{"compound": "PaAs(100) deposited on PmPo(100)", "method": "r2SCAN+rVV10", "ideal work of separation [J/m2]": 0.871, "d_min (film–substrate) [Å]": 3.05, "contact potential difference Φ(PaAs) − Φ(PmPo) [eV]": -0.0364}
{"compound": "AgBr(100) deposited on IrP3(100)", "method": "r2SCAN+rVV10", "ideal work of separation [J/m2]": 0.667, "d_min (film–substrate) [Å]": 2.46, "interface dipole [eV]": -0.582}